Calculated properties

Cd₃SeS₂ (Imm2, no. 44) by PBE0@PBE → computed widest gap near the Fermi level 2.528 eV, computed gap between filled and empty levels 2.528 eV
Ga₂Al₃InN₆ (Cm, no. 8) by optB88-vdW → computed widest gap near the Fermi level 2.156 eV, computed gap between filled and empty levels 2.156 eV
ordered Hf₀.₄Zr₀.₆S₂, nanosheet by r²SCAN → computed widest gap near the Fermi level 1.575 eV, computed gap between filled and empty levels 1.575 eV
BaK₃Se₂Cl (P4/mmm, no. 123), iodine on the chlorine site, 1 of 4 replaced by HSE06@PBE → computed widest gap near the Fermi level 1.825 eV, computed gap between filled and empty levels 1.825 eV